DFT results

- HfO2: monoclinic HfO2 with 1 Si and 2 H added, and 1 Hf and 1 O removed, in charge state −2, structure 0ffe1c: PBEsol net change in energy since the start -2.03 eV
- Si: silicon with 2 Si added, in charge state +2, structure 2aec1e: DFT (r2SCAN) net change in energy since the start -0.85 eV